First-principles data

[r²SCAN] an extra Nb atom in amorphous Ti42Si8N50, relaxed from the largest voids, mean over sites (remark: a learned potential made the glass): electrons lost by Nb at the lowest-barrier hop's transition state (Bader analysis) = 1.51 e, VB(Nb) at the TS of the lowest-Ea hop = 14.6 Å^3, Nb magnetic moment at the saddle point of the easiest hop = 0.1 μB, nearest-neighbour distance of Nb at the saddle point of the lowest-barrier hop = 2.01 Å